Calculated properties

At the WC level, ZrMoNi$_6$ (space group Pmm2) (remark: doubtful: it includes the strain energy of another functional's geometry) shows a heat of formation of -0.29 eV per atom.
According to r2SCAN, In$_7$As$_3$Sb$_4$ (space group Cm) has a heat of formation of -0.29 eV per atom.
At the SevenNet-l3i5 (machine-learned potential) level, ordered AlP$_{0.5}$As$_{0.5}$ (space group F-43m) shows a heat of formation of -0.57 eV per atom.
At the MACE-MPA-0 (machine-learned potential) level, SrHgPI (space group Pmm2) shows a heat of formation of -0.75 eV per atom.
At the PBE+D3 level, LiAsSe$_2$ (space group C2/m) (input structure in space group P-1) shows a heat of formation of -0.59 eV per atom.
According to SevenNet-0 (machine-learned potential), TiSiCSn (space group R3m) (remark: doubtful: it includes the strain energy of another functional's geometry) has a heat of formation of 0.28 eV per atom.
At the PET-MAD-S 1.6 (machine-learned potential) level, AuInS$_2$ (space group P3m1) shows a heat of formation of -0.35 eV per atom.
According to PBEsol, K$_2$SeO (space group P6$_3$mc) has a heat of formation of -1.08 eV per atom.
At the MACE-MPA-0 (machine-learned potential) level, BaSrRu2O6 (space group Imm2) shows a heat of formation of -1.88 eV per atom.
According to PBEsol, AuAsSn$_2$O$_6$ (space group Pmm2) has a heat of formation of -1.03 eV per atom.
At the PBE level, KBiHf$_2$O$_6$ (space group Pmm2) shows a heat of formation of -2.70 eV per atom.
At the SevenNet-0+D3(BJ) (machine-learned potential) level, cubic CsSnI3 (space group Pm-3m) shows a heat of formation of -1.25 eV per atom.
At the SCAN level, Zr$_2$GeO$_6$ (space group I4/mmm) (remark: doubtful: it includes the strain energy of another functional's geometry) shows a heat of formation of -2.83 eV per atom.
According to r2SCAN, SnWO5 (space group I4mm) (remark: doubtful: it includes the strain energy of another functional's geometry) has a heat of formation of -1.84 eV per atom.
At the optB88-vdW level, ordered Hg$_{0.5}$Zn$_{0.5}$S (space group P3m1) shows a heat of formation of -0.75 eV per atom.
According to WC, Sc$_5$Ga$_2$N$_7$ (space group R-3m) has a heat of formation of -1.75 eV per atom.
According to PBE, SmMn$_3$FeSi (space group P6/mmm) has a heat of formation of -0.12 eV per atom.
According to PBEsol, NbP (space group P-6m2) has a heat of formation of -1.09 eV per atom.
According to PBE, Au$_2$PCl (space group R3m) has a heat of formation of 0.01 eV per atom.
According to SevenNet-0 (machine-learned potential), MgCdSn$_2$O$_6$ (space group R3) has a heat of formation of -1.79 eV per atom.
At the AM05 level, YMn3V3Ge6 (space group P6mm) (remark: doubtful: it includes the strain energy of another functional's geometry) shows a heat of formation of -0.43 eV per atom.
According to PBE+U, SrNbNi4O8 (space group P4/m) has a heat of formation of -1.42 eV per atom.
According to PBE, ordered Mo$_{0.75}$W$_{0.25}$S$_2$ (space group Imm2) (remark: doubtful: it includes the strain energy of another functional's geometry) has a heat of formation of -0.88 eV per atom.
At the PBEsol level, WTi3Si2V2 (space group Pm) shows a heat of formation of -0.20 eV per atom.
At the MACE-MPA-0 (machine-learned potential) level, ordered In$_{0.2}$Ga$_{0.8}$ (space group P4/nbm) (remark: doubtful: it relaxed to a cell whose proportions differ from the given one's by over 8%) shows a heat of formation of 0.03 eV per atom.
According to vdW-DF, La$_3$LuO$_6$ (space group Pm) (remark: doubtful: it includes the strain energy of another functional's geometry) has a heat of formation of -3.74 eV per atom.
According to PBE, LiAsCr$_4$O$_8$ (space group Imm2) (remark: doubtful: it includes the strain energy of another functional's geometry) has a heat of formation of -1.80 eV per atom.
At the PBEsol level, Sn$_2$NF$_4$Br (space group Pmmm) shows a heat of formation of -1.15 eV per atom.
At the TPSS level, Hf$_2$ZrCr$_2$N$_5$ (space group R3m) (remark: doubtful: it includes the strain energy of another functional's geometry) shows a heat of formation of -1.26 eV per atom.
At the PBEsol level, VWO$_5$ (space group Amm2) shows a heat of formation of -2.23 eV per atom.
At the SevenNet-l3i5 (machine-learned potential) level, Ti$_2$NbCAs$_2$ (space group P3m1) shows a heat of formation of -0.78 eV per atom.
According to RPBE, BaCaZr$_2$O$_6$ (space group Amm2) (remark: doubtful: it includes the strain energy of another functional's geometry) has a heat of formation of -3.04 eV per atom.